According to LDA, BaPdO3 (P6_3/mmc) has a computed smallest direct gap of 1.609 eV.
At the PET-OMat-S (machine-learned potential) level, Sc2HfAs3 (I4/mmm) shows a formation energy of -1.25 eV per atom.